Al₆Cu₃NiCo₂ (space group P1) by DFT-PBEsol => a 5.003 Å, lattice parameter b 5.003 Å, c lattice constant 6.486 Å
Al₃Ti (space group I4/mmm), Pt_Al center (site 4 of 5), 8.33% Pt doping by DFT-r2SCAN => a 3.876 Å, c lattice constant 33.12 Å, average distance from the dopant site to its 12 nearest neighbors 2.755 Å, relative change in volume per atom -0.292 %
Ti₄BN₂ (space group Cmcm) by DFT-r2SCAN => a 3.046 Å, lattice parameter b 9.878 Å, c lattice constant 10.22 Å
antiperovskite ZnNi₃C by DFT-r2SCAN => a 3.732 Å